1. CoPtNi6Si8 (space group Pm, #6), at 10 GPa: PBEsol density of states N(E) averaged over approximately EF ± 0.4 eV 0.260 states/eV per atom
2. orthorhombic Ni4B3, -2% biaxial strain in the (001) plane: PBEsol density of states N(E) averaged over approximately EF ± 0.4 eV 0.336 states/eV per atom, E(ε) − E(0) 9.262 meV per atom, mean in-plane stress σ∥ (positive = tensile) -9.225 GPa
3. Li4GaBSb2 (space group R-3m, #166), at 1.5 GPa: r2SCAN+SOC density of states N(E) averaged over approximately EF ± 0.4 eV 0.193 states/eV per atom
4. In4B4As3Sb5 (space group Pmm2, #25), +1.5% uniaxial strain along [100], other dimensions held: PBEsol density of states N(E) averaged over approximately EF ± 0.4 eV 0.197 states/eV per atom, E(ε) − E(0) 1.222 meV per atom, σ (uniaxial, tension positive) 1.304 GPa
5. ordered Hf0.5Zr0.5N (space group Pmma, #51): PBEsol density of states N(E) averaged over approximately EF ± 0.4 eV 0.252 states/eV per atom, energy relative to the ordered P-6m2 structure 3.412 meV per atom
6. Mn4Ni3Pd (space group Im-3m, #229), on the lattice of Mn4Zn3Pd: WC density of states N(E) averaged over approximately EF ± 0.4 eV 0.734 states/eV per atom, max. atomic spin moment ms 3.670 Bohr magnetons
7. W3TaFe8 (space group P3m1): r2SCAN density of states N(E) averaged over approximately EF ± 0.4 eV 0.816 states/eV per atom, spin polarisation in the vicinity of the Fermi level 3.82 %, max. atomic spin moment ms 2.560 Bohr magnetons
8. NbSSe (space group P3m1, #156), +0.8% biaxial strain in the (0001) plane: GFN1-xTB (tight binding) density of states N(E) averaged over approximately EF ± 0.4 eV 1.040 states/eV per atom, E(ε) − E(0) 0.992 meV per atom, mean in-plane stress σ∥ (positive = tensile) 0.940 GPa
9. TiNi4As2 (space group P42/mnm, #136), +1.5% uniaxial strain along [110]: revPBE density of states N(E) averaged over approximately EF ± 0.4 eV 0.816 states/eV per atom
10. HfCo6Ge6 (space group P6/mmm, #191): PBE density of states N(E) averaged over approximately EF ± 0.4 eV 0.682 states/eV per atom
11. WMo2N3 (space group Cmc21, #36): optB88-vdW density of states N(E) averaged over approximately EF ± 0.4 eV 0.474 states/eV per atom
12. InMn2AlSn2 (space group P4mm, #99), spins alternating (100) planes: PBE density of states N(E) averaged over approximately EF ± 0.4 eV 0.593 states/eV per atom, max. atomic spin moment ms 3.065 Bohr magnetons, E − EFM (FM-initialized reference) 4.18 meV per Mn atom
13. Ti4Hf4CN7 (space group Amm2, #38), at 20 GPa: PBE density of states N(E) averaged over approximately EF ± 0.4 eV 0.308 states/eV per atom
14. PtPb2 (space group P31m, #157): PBE+D3(BJ) density of states N(E) averaged over approximately EF ± 0.4 eV 0.521 states/eV per atom
15. ThB12 (space group Fm-3m): PBEsol density of states N(E) averaged over approximately EF ± 0.4 eV 0.129 states/eV per atom
16. CrNbS4 (space group Cmmm, #65), no spin: revPBE density of states N(E) averaged over approximately EF ± 0.4 eV 0.929 states/eV per atom, energy relative to the FM-initialized state 696.7 meV per Cr atom